Compound & Case & Method & Remark & Log10 of the rate constant of crossing the barrier in s⁻¹ (25 °C) & Log10 of the rate constant of crossing the barrier in s⁻¹ (250 °C) & Log10 of the rate constant of crossing the barrier in s⁻¹ (600 °C) \\
\hline
clean alpha-Al2O3 (1-102) & etch step *OH + *OH → *O + H2O(g) (H2O forming from OH and a neighbouring OH; once the site has reacted with 2 HCl), cell area 1.22 nm² & transition-state theory on r2SCAN+rVV10 & not checked against measurements; the initial surface may have a lower form; the products lie above the transition state & -11.3 & -0.6 & 5.1 \\